Within B2GP-PLYP-D3(BJ)//ωB97X-D3(BJ), the gas-phase dissociative electron attachment e⁻ + AsH2(NEtMe) → AsH2 + NEtMe⁻ (remark: not checked against measurements) is found to have a thermodynamic threshold energy at 0 K of 1.67 eV.
the gas-phase dissociative ionization e⁻ + As(NMe2) → As⁺ + NMe2 + 2 e⁻ was studied in B2GP-PLYP-D3(BJ)//ωB97X-D3(BJ) (remark: not checked against measurements; a ground state's spin is unsure; an atom's spin-orbit lowering may be too small), where its thermodynamic threshold energy at 0 K equals 11.90 eV.
the gas-phase dissociative ionization e⁻ + SnH2(OMe)2 → SnH(OMe)2 + H⁺ + 2 e⁻ was studied in B2GP-PLYP-D3(BJ)//ωB97X-D3(BJ) (remark: not checked against measurements), where its thermodynamic threshold energy at 0 K equals 16.56 eV.
Within CCSD(T)//ωB97X-D3(BJ), dissociative electron ionisation of an isolated SbH<sub>2</sub>Cl molecule into SbHCl⁺, atomic hydrogen and 2 outgoing electrons (remark: not checked against measurements) is found to have a thermodynamic threshold energy at 0 K of 11.12 eV.
the gas-phase dissociative electron attachment e⁻ + SiPhF3 → SiPhF2⁻ + F was studied in B2GP-PLYP-D3(BJ)//ωB97X-D3(BJ) (remark: not checked against measurements), where its thermodynamic threshold energy at 0 K equals 5.15 eV.
dissociative electron ionisation of an isolated OsBr<sub>2</sub> molecule into OsBr⁺, atomic bromine and 2 outgoing electrons was studied in r2SCAN-D4//ωB97X-D3(BJ) (remark: not checked against measurements; includes a large, rough spin-orbit shift), where its thermodynamic threshold energy at 0 K equals 11.87 eV.
the AlCl2⁻ + OH channel of dissociative attachment to AlCl2(OH) in the gas phase was studied in r2SCAN-D4//ωB97X-D3(BJ) (remark: not checked against measurements), where its thermodynamic threshold energy at 0 K equals 3.13 eV.
the gas-phase reaction e + GeHF<sub>2</sub>Cl → GeF<sub>2</sub>Cl + H⁺ + 2e was studied in ωB97M-V//ωB97X-D3(BJ) (remark: not checked against measurements), where its thermodynamic threshold energy at 0 K equals 16.91 eV.
Within r2SCAN-D4//ωB97X-D3(BJ), the dissociative attachment process e + IrCl4 → Cl⁻ + IrCl3 in the gas phase (remark: not checked against measurements) is found to have a thermodynamic threshold energy at 0 K of -0.94 eV.
Within B2GP-PLYP-D3(BJ)//ωB97X-D3(BJ), the gas-phase dissociative electron attachment e⁻ + HfCl3(NH3) → HfCl2(NH3) + Cl⁻ (remark: not checked against measurements) is found to have a thermodynamic threshold energy at 0 K of 1.89 eV.
the gas-phase electron-impact dissociative ionization AuS + e⁻ → Au⁺ + S + 2e⁻ was studied in r2SCAN-D4//ωB97X-D3(BJ) (remark: not checked against measurements; includes a large, rough spin-orbit shift), where its thermodynamic threshold energy at 0 K equals 12.63 eV.
the gas-phase dissociative electron attachment e⁻ + BCl(PH3) → BCl⁻ + PH3 was studied in B2GP-PLYP-D3(BJ)//ωB97X-D3(BJ) (remark: not checked against measurements; a ground state's spin is unsure; the neutral has a lower form), where its thermodynamic threshold energy at 0 K equals 0.11 eV.
Within B2GP-PLYP-D3(BJ)//ωB97X-D3(BJ), electron attachment to an isolated SnH<sub>3</sub>(NH<sub>2</sub>) molecule with dissociation into neutral SnH<sub>3</sub> and the NH<sub>2</sub>⁻ anion (remark: not checked against measurements) is found to have a thermodynamic threshold energy at 0 K of 2.46 eV.
the gas-phase dissociative electron attachment e⁻ + Si(NMe2)3(OiPr) → Si(NMe2)2(OiPr) + NMe2⁻ was studied in r2SCAN-D4//ωB97X-D3(BJ) (remark: not checked against measurements), where its thermodynamic threshold energy at 0 K equals 3.48 eV.
Within r2SCAN-D4//ωB97X-D3(BJ), the gas-phase dissociative ionization e⁻ + GaEt3 → GaEt2 + C2H5⁺ + 2 e⁻ (remark: not checked against measurements) is found to have a thermodynamic threshold energy at 0 K of 11.00 eV.
Within r2SCAN-D4//ωB97X-D3(BJ), the gas-phase dissociative electron attachment e⁻ + HOCl → ClO⁻ + H (remark: not checked against measurements) is found to have a thermodynamic threshold energy at 0 K of 1.70 eV.